Calculated properties

crystal, space group, functional, result
HfBi, Cmcm, vdW-DF3-opt2, density 13.20 g cm⁻³; ΔE vs. competing phases -4 meV atom⁻¹; DOS at E_F 0.52 per eV per atom
orthorhombic CuPdO2, "Pmna, orthorhombic", r2SCAN, density 7.25 g cm⁻³; ΔE vs. competing phases -33 meV atom⁻¹; cohesive energy per atom 4.13 eV atom⁻¹
rhombohedral Y2PS, "R-3m, rhombohedral", r2SCAN, density 4.53 g cm⁻³; ΔE vs. competing phases -5 meV atom⁻¹; DOS at E_F 0.31 per eV per atom
trigonal LiZr2Rh3, "P-3m1, trigonal", r2SCAN, density 8.58 g cm⁻³; ΔE vs. competing phases -33 meV atom⁻¹; cohesive energy per atom 5.65 eV atom⁻¹; DOS at E_F 0.33 per eV per atom
monoclinic Ag2Au3Ga, "C2/c, monoclinic", r2SCAN, density 13.98 g cm⁻³; ΔE vs. competing phases 22 meV atom⁻¹; cohesive energy per atom 3.24 eV atom⁻¹; DOS at E_F 0.28 per eV per atom
orthorhombic La2NBr2F, "Ibam, orthorhombic", optB86b-vdW, density 5.99 g cm⁻³; ΔE vs. competing phases -69 meV atom⁻¹
orthorhombic TiIrGe, "Pnma, orthorhombic", r2SCAN, density 11.37 g cm⁻³; ΔE vs. competing phases -74 meV atom⁻¹; cohesive energy per atom 6.01 eV atom⁻¹; DOS at E_F 0.77 per eV per atom
monoclinic Na2LiTiF6, "P2_1/c, monoclinic", r2SCAN+U, density 3.14 g cm⁻³; ΔE vs. competing phases 4 meV atom⁻¹